First-principles data

r2SCAN run on cubic Laves phase Pt2Gd finished: bulk modulus = 175 GPa
r2SCAN+rVV10 run on ordered NbSe1.5S0.5 [P3m1] finished: absorption of a small sphere in water (400 to 700 nm) = 7.3 μm²/μm³, absorption of a small sphere in water (700 to 1350 nm) = 3.3 μm²/μm³